First-principles data

tetragonal TaSn (I4/mmm, #139)
functional: LDA
density of states within about 0.2 eV of the Fermi level: 0.748 states/eV per atom
mean Fermi velocity: 3.985 10⁵ m/s